gaseous Os2(C5H4Me)2(CO)4 in the saturated vapor over solid Os2(C5H4Me)2(CO)4, molecular crystal, SG P21/c, 2 f.u./primitive cell, hypothetical packing modeled on the Ru analog / rev-vdW-DF2 (remark: this method missed its lab check on differences between like compounds; melting and decomposition are ignored; this method overstates metal-organics' vapor pressures, on average over tenfold; this functional's sublimation energies depend on the pseudopotentials) / mole fraction (at the temperature where the vapor pressure is 1 Torr): 1
gaseous Mg4(OiPr)4(Me)4 in the saturated vapor over solid Mg4(OiPr)4(Me)4, molecular solid, P2/c, 2 f.u. per primitive cell / r2SCAN+rVV10//rev-vdW-DF2 (remark: the same calculation in rev-vdW-DF2 missed its lab check on differences between like compounds; melting and decomposition are ignored) / mole fraction (at the temperature where the vapor pressure is 1 Torr): 1
gaseous Ga2(C7H17N2O)2(Me)4 in the saturated vapor over solid Ga2(C7H17N2O)2(Me)4 (C7H17N2O has SMILES CN(C)CC([O-])CN(C)C), molecular crystal, space group P-1, 1 formula unit per primitive cell, hypothetical packing copied from the In analogue, an ordered model of a disordered crystal / PBE0-D4//rev-vdW-DF2 (remark: the same calculation in rev-vdW-DF2 missed its lab check on differences between like compounds; melting and decomposition are ignored; this method overstates metal-organics' vapor pressures, on average over tenfold) / mole fraction (at the temperature where the vapor pressure is 1 Torr): 0.073